Calculated properties

compound, symmetry, system, method, remark, average Fermi velocity [×10⁵ m/s]
SrPdSn₃, #107, r²SCAN geometry, r2SCAN meta-GGA, -, 8.39
LaHg3, P63/mmc, r2SCAN structure, r²SCAN with spin–orbit coupling, -, 4.82
Lu₆Ni₂Ga, #71, "r2SCAN-relaxed structure, a < b < c", LAK, -, 2.34
AuCd₃, #185, r²SCAN geometry, LAK, -, 12.5
YCuSb₂, #129, r²SCAN geometry, r2SCAN meta-GGA, -, 9.88
CaAl2Si2, P-3m1, r2SCAN structure, HSE06 hybrid DFT, "its Fermi surface is small, so slight doping could change this greatly", 3.62
Chevrel-phase Mo₃Se₄, -, r²SCAN geometry, DFT (PBEsol), -, 1.48
LiPtIn₂, #225, r²SCAN geometry, HSE06 hybrid DFT, -, 14.1
tetragonal Zr₂Cu, -, r²SCAN geometry, r²SCAN with spin–orbit coupling, the lattice has imaginary phonons at 295 K in one or more functionals, 4.84
Rb₂Au₃, #71, "r2SCAN-relaxed structure, a < b < c", DFT (PBEsol), -, 9.53
YRh₂Ge₂, #139, r²SCAN geometry, HSE06 hybrid DFT, -, 7.44
LaPt4In, F-43m, r2SCAN structure, r2SCAN meta-GGA, -, 4.14
ZrPtAl, P-62c, r2SCAN structure, HSE06 hybrid DFT, -, 2.40
YNiB₄, #139, r²SCAN geometry, LAK, -, 3.51
ScRh₃, #221, r²SCAN geometry, HSE06 hybrid DFT, -, 6.71
α-tantalum hemicarbide, -, r²SCAN geometry, r2SCAN meta-GGA, -, 6.65
rock-salt YAs, Fm-3m, r2SCAN structure, r²SCAN with spin–orbit coupling, -, 6.20
Cs₂Cu₅Se₄, #63, "relaxed using the r2SCAN functional, a the shortest axis and b the longest", LAK, -, 2.83
Mg₅Tl₂, #72, r2SCAN-optimized geometry with lattice parameters c < a < b, LAK, -, 9.20
Li, Fm-3m, r2SCAN structure, LAK, -, 9.67
β-molybdenum digermanide, #139, r²SCAN geometry, HSE06 hybrid DFT, -, 6.07
MoNiP2, P63/mmc, r2SCAN structure, LAK, -, 4.76
LuCu₅, #216, r²SCAN geometry, HSE06 hybrid DFT, -, 5.70
TaSiAs, #129, r²SCAN geometry, HSE06 hybrid DFT, -, 5.35